1. zinc-blende-type AlN alloyed with Mg and Ti at cation fractions of 8.33% and 8.33%, respectively, zero external stress, random alloy modelled by one Al40Mg4Ti4N48 SQS: DFT-LDA (remark: the same calculation in HSE06 missed its lab check) calculated band gap (counting any defect levels) 1.81 eV
2. ZB Al0.67Sc0.33N containing silicon dopants on 18.8% of cation sites and compensating cation vacancies at a site fraction of 6.25%, zero external stress, random alloy modelled by one Al20Sc16Si9N48 SQS: HSE06 on r2SCAN+rVV10 geometries (remark: this method missed its lab check) calculated band gap (counting any defect levels) 2.80 eV
3. (La,Ga):ZrO2, tetragonal P42/nmc, 3.12% La plus 3.12% Ga cation-site substitution with compensating vacancies on 1.56% of O sites, zero external stress, random alloy modelled by one Zr30LaGaO63 SQS: HSE06 hybrid DFT (remark: not checked against measurements; the tetragonal cell is distorted, and is tetragonal only on average) calculated band gap (counting any defect levels) 5.59 eV
4. anatase polymorph of TiO2 with 1 In and 1 V incorporated substitutionally at Ti sites for every 8 formula units, lowest arrangement found, stress-free, space group Cmm2: DD-PBE0 on r2SCAN+rVV10 geometries (remark: not checked against measurements) calculated band gap 3.30 eV
5. HfO2:Y,Ce (Pbcn, cation fractions 6.25% Y and 3.12% Ce, compensating V_O on 1.56% of O sites), zero external stress, random alloy modelled by one Hf29Y2CeO63 SQS: HSE06 on r2SCAN+rVV10 geometries (remark: not checked against measurements) calculated band gap (counting any defect levels) 4.04 eV
6. Ga/F co-doped CaTiO3 perovskite (1 Ga replacing Ti and 1 F replacing O per 8 f.u.), most stable of the configurations tested, unstressed, P1 space group: DD-PBE0 on r2SCAN+rVV10 geometries (remark: not checked against measurements) calculated band gap 4.03 eV
7. P42/nmc tetragonal ZrO2 containing 6.25% lutetium and 6.25% niobium on the metal sites, zero external stress, random alloy modelled by one Zr28Lu2Nb2O64 SQS: HSE06 hybrid DFT (remark: not checked against measurements) calculated band gap (counting any defect levels) 4.97 eV
8. polar Pca2₁ phase of Hf0.5Zr0.5O2 with 6.25 cat.% Si, fully relaxed, one Hf15Zr15Si2O64 SQS, uniform switching through the tetragonal P4_2/nmc structure: HSE06 on r2SCAN+rVV10 geometries (remark: the tetragonal structure is distorted) calculated band gap (at the transition state) 5.76 eV
9. wurtzite GaN alloyed with Y at 8.33% of the cation sites, (0001)-oriented film at -2% biaxial strain, single Ga44Y4N48 special quasirandom structure, lowest unconstrained polarization-switching path found for 48 formula units: HSE06 on r2SCAN+rVV10 geometries calculated band gap (at the transition state) 3.15 eV
10. an α-In2Se3-type monolayer of Ga2Se3, at +2% biaxial strain, relaxed from a polar start, fourfold metal below and sixfold above: DFT-LDA (remark: not checked against measurements) calculated band gap 0.86 eV
11. polar orthorhombic Hf0.5Zr0.5O2 (space group 29) with cation-site Gd at 6.25% and compensating O vacancies on 1.56% of the O sublattice, in-plane lattice fixed to the polar phase's (111) plane at +3% biaxial strain, most stable orientation of this phase, one Hf15Zr15Gd2O63 special quasirandom structure: r2SCAN+rVV10 (remark: not checked against measurements; 4f levels left out) calculated band gap (counting any defect levels) 3.85 eV
12. La-doped tetragonal (P42/nmc) Hf0.5Zr0.5O2 with La on 12.5% of cation sites and compensating vacancies on 3.12% of O sites, in-plane lattice fixed to the polar phase's (001) plane at +2% biaxial strain, most stable orientation of this phase, one Hf14Zr14La4O62 special quasirandom structure: r2SCAN+rVV10 (remark: not checked against measurements; the tetragonal cell is distorted, and is tetragonal only on average) calculated band gap (counting any defect levels) 4.15 eV